DFT results

Task: estimate the PBE with spin-orbit coupling, by independent particles and with the shift to HSE06's gap, at long wavelengths result for cubic antiperovskite Mg3SbN (gap: HSE06, wavelength: 589, thickness: 500).
Answer: index of refraction n(λ → ∞) at the independent-particle level with spin-orbit effects 3.39 and Δn(ω→0) (IPA+SOC) 0.000

Q: What does r²SCAN give for NaW2O6F in Cc, monoclinic?
A: The calculated minimum direct band gap is 1.43 eV.

Task: estimate the HSE06 result for nitratine (nitrate of soda).
Answer: calculated E_gap 5.2 eV

Q: What does r2SCAN+D4 give for AuSCl in P21/c, monoclinic?
A: The min ω_opt(Γ) is 59 1/cm and the frequency of the highest optical mode at the Γ point (LO–TO splitting included) is 378 1/cm.

Task: estimate the phonons alone in r2SCAN, at 300 K result for YMgZn2 in Fm-3m.
Answer: electron λ_mfp (300 K, r2SCAN) 12.2 nm

Task: estimate the r²SCAN result for SrRu2As2 in I4/mmm, tetragonal.
Answer: magnetic moment per atom 0.0 Bohr magnetons per atom

Task: estimate the phonons alone in r2SCAN, at 300 K result for fluorite-type PtAl2 in Fm-3m.
Answer: electron λ_mfp (300 K, r2SCAN) 13.2 nm

Experimentally, CuGaO2 (R-3m) has a density of 6.034 g/cm³ (X-ray).
Q: What does r²SCAN give for delafossite copper(I) gallium oxide in R-3m, rhombohedral?
A: The density is 6.30 g/cc, the energy above the convex hull of competing phases is -12 meV atom⁻¹ and the cohesive energy is 4.61 eV atom⁻¹.

Q: What does r2SCAN+rVV10 give for Na5BaHg2 in P4/mmm, tetragonal?
A: The ω_p,min over all directions is 3.80 eV, the ħω_p (largest principal component) is 4.17 eV, the √⟨v_F²⟩ is 6.76 10⁵ m/s, the resistivity–MFP product is 22.1 10⁻¹⁶ Ω m², the best-axis ρλ product is 20.6 10⁻¹⁶ Ω m² and the resistivity times electron mean free path along the axis where the product is largest is 25.8 10⁻¹⁶ Ω m².

Task: estimate the r²SCAN result for Na6Te5 in Imm2.
Answer: cell volume per atom 31 Å3/atom

Q: What does r2SCAN+rVV10 give for NdNiSb in P63/mmc, hexagonal?
A: The cell volume per atom is 22 Å3/atom.

Task: estimate the r2SCAN+rVV10 result for W3NiB3 in Cmcm.
Answer: density 14.93 g/cc, cohesive energy 7.45 eV atom⁻¹ and electronic density of states at the Fermi level N(E_F) 0.28 per eV per atom

Task: estimate the GGA-PBEsol result for MgAuIn in F-43m, cubic.
Answer: cell volume per atom 22 Å3/atom

Task: estimate the r2SCAN+D4 result for Sc(SCN)2Cl in C2/m, monoclinic.
Answer: wavenumber of the softest optical phonon 73 1/cm, frequency of the highest optical mode at the Γ point (LO–TO splitting included) 2194 1/cm, summed width of the hyperbolic frequency windows 300 1/cm and lowest polar transverse optical phonon frequency ω_TO 73 1/cm

Q: What does r²SCAN give for ZrGe2O6 in C2, monoclinic (remark: without LO-TO splitting)?
A: The highest phonon wavenumber at q = 0 (without LO–TO splitting) is 960 1/cm.

Task: estimate the BEEF-vdW result for ScAgGe in P63mc, hexagonal.
Answer: magnetic moment per atom 0.0 Bohr magnetons per atom